We ran RPBE on r²SCAN+rVV10 geometries on one W atom on free-standing monolayer 1H-MoS2 with one S vacancy in the upper face, at 6% biaxial tension (remark: the same calculation in r2SCAN+rVV10 missed its lab check) and found that its transition-state energy for passing through the sheet, relative to an adatom on the pristine sheet is 0.47 eV.
When one C atom on a free-standing graphene sheet bearing a Stone–Wales defect is calculated with rev-vdW-DF2 on r²SCAN+rVV10 geometries (remark: barely checked against measurements; bonds of the sheet break open; new bonds form within the sheet), the energy of the deepest site relative to adsorption on the pristine sheet is -4.91 eV.